{"formula": "AlAsC₂Ti₄", "sg": "P6̄m2", "case": "neutral Al on the As site, 32-atom simulation cell, with respect to the elemental phases", "xc": "optB88-vdW", "remark": "doubtful: it includes the strain energy of another functional's geometry", "formation energy [eV]": 0.8}
{"formula": "BGaNSb", "sg": "P3m1", "case": "neutral Ga on the Sb site, 36-atom simulation cell, with respect to the elemental phases", "xc": "PBEsol", "formation energy [eV]": -0.5}
{"formula": "MoNb", "sg": "Cmmm", "case": "neutral Mo vacancy, 32-atom cell, Mo-rich growth conditions", "xc": "MACE-MPA-0 (machine-learned potential)", "formation energy [eV]": 3.3}
{"formula": "Mg4AlSb", "sg": "R-3m", "case": "neutral Sb vacancy, 24-atom cell, from the pure elements", "xc": "SCAN", "remark": "doubtful: it includes the strain energy of another functional's geometry", "formation energy [eV]": 2.6}
{"formula": "NbSe₄W", "sg": "P6̄m2", "case": "neutral W vacancy, 24-atom simulation cell, with respect to the elemental phases", "xc": "optB88-vdW", "remark": "doubtful: it includes the strain energy of another functional's geometry", "formation energy [eV]": 4.3}
{"formula": "AlAs₃Ga₂", "sg": "Cm", "case": "neutral As on the Al site, 30-atom simulation cell, with respect to the elemental phases", "xc": "PBEsol", "remark": "doubtful", "formation energy [eV]": 2.1}
{"formula": "BiGe₂S₅Sb", "sg": "R3m", "case": "neutral Li in an interstitial position, 36-atom simulation cell, with respect to the elemental phases", "xc": "rev-vdW-DF2", "formation energy [eV]": -1.9}
{"formula": "Sb4SeTe5", "sg": "P1", "case": "neutral Sb vacancy (site 3 of 4), 30-atom cell, from the pure elements", "xc": "PBE", "formation energy [eV]": 1.7}
{"formula": "Ge₂Si₃Sn", "sg": "P3m1", "case": "neutral Ge on the Sn site, 24-atom simulation cell, with respect to the elemental phases", "xc": "PBEsol", "formation energy [eV]": -0.3}
{"formula": "ordered InP₀.₅As₀.₅", "sg": "P4̄m2", "case": "neutral P vacancy, 32-atom simulation cell, with respect to the elemental phases", "xc": "PBE", "formation energy [eV]": 2.5}
{"formula": "ordered Si₀.₅Ge₀.₂₅Sn₀.₂₅", "sg": "P3m1", "case": "neutral Sn vacancy, 36-atom simulation cell, with respect to the elemental phases", "xc": "PBEsol", "formation energy [eV]": 2.3}
{"formula": "S₂SnTe₂Ti", "sg": "P3m1", "case": "neutral Te vacancy (next to 3 Ti), 24-atom simulation cell, with respect to the elemental phases", "xc": "r²SCAN+D3(BJ)", "formation energy [eV]": 2.3}
{"formula": "BW₂", "sg": "I4/mcm", "case": "neutral N in an interstitial position, biaxially strained by -2% in the (001) plane, supercell of 24 atoms, boron-rich", "xc": "PBEsol", "remark": "doubtful: it includes the strain energy of another functional's geometry", "formation energy [eV]": 2.0}
{"formula": "AgF₂H", "sg": "R3̄m", "case": "neutral Ag vacancy, 52-atom simulation cell, with respect to the elemental phases", "xc": "PBEsol", "remark": "doubtful: it includes the strain energy of another functional's geometry", "formation energy [eV]": 0.5}
{"formula": "wurtzite MgTe", "case": "neutral O in an interstitial position, 36-atom cell, Mg-rich growth conditions", "xc": "LAK", "remark": "doubtful: it includes the strain energy of another functional's geometry", "formation energy [eV]": -1.4}
{"formula": "N₈SiTi₅", "sg": "I4̄", "case": "neutral Si on the Ti site (site 1 of 2), 28-atom simulation cell, with respect to the elemental phases", "xc": "r2SCAN", "formation energy [eV]": 0.7}